r²SCAN+rVV10 gives CsYCuBr5 (cesium yttrium copper bromide) [#15] a conduction-band density-of-states effective mass of 0.84 mₑ, an effective density of states in the conduction band at 300 K of 1.9e+19 cm⁻³, a CB1–CB2 separation of 0.33 eV, a m_h* of 5.6 mₑ, a valence-band density-of-states effective mass of 7.6 mₑ and a VB effective density of states at 300 K of 5.2e+20 cm⁻³.

r2SCAN predicts that Ti2FeIr2AgAl2 [#115] has a cell volume per atom of 14.3 A^3/atom.

r2SCAN predicts that La2Pd2Si (lanthanum palladium silicide) [#15] has a silicon 3p occupation number per atom of 3.0 and a centre of gravity of the occupied Si 3p states with respect to the Fermi energy of -2.52 eV.

r2SCAN gives ZrIrPdGa intermetallic [#119] a (ρλ)_max (worst transport axis) of 74.2 ×10⁻¹⁶ Ω m².

HSE06 predicts that NaBaFeCmO6 [F-43m] has a theoretical band gap E_g of 0.07 eV.

r²SCAN+rVV10 gives KHgRhCl6 (potassium mercury rhodium chloride) [#163] a potassium 3p occupation number per atom of 6.0, a band center ε_3p − E_VBM of occupied K states of -12.04 eV, a mercury 5d occupation number per atom of 10, a band center ε_5d − E_VBM of occupied Hg states of -5.49 eV, a rhodium 4d occupation number per atom of 7.6 and a band center ε_4d − E_VBM of occupied Rh states of -2.02 eV.

r2SCAN gives LaAu4Al4 [P42/nmc] an ε_1 at 633 nm of -5.6 and an ε″(633 nm) of 21.

r2SCAN predicts that Rh2ZnAl intermetallic [#225] has a density of states at the Fermi level of 0.26 per eV per atom.

r2SCAN predicts that Mg2CoIrP2 (magnesium cobalt iridium phosphide) [#72] has a ΔH_f of -0.56 eV atom⁻¹.

r2SCAN gives Li4SnIrO6 (lithium tin iridium oxide) [#5] a tin 5s occupation number per atom of 0.7, a band center ε_5s − E_VBM of occupied Sn states of -7.48 eV, a tin 5p occupation number per atom of 0.9, a band center ε_5p − E_VBM of occupied Sn states of -5.61 eV, an iridium 5d occupation number per atom of 6.7 and a band center ε_5d − E_VBM of occupied Ir states of -3.39 eV.

r²SCAN+rVV10 gives C12H9GdN2O8 [#9] a spin splitting between the valence band edges of 0.00 eV and a spin splitting between the conduction band edges of 0.01 eV.

r2SCAN gives L10 VIr [P4/mmm] a shortest V–Ir bond length of 2.66 angstrom.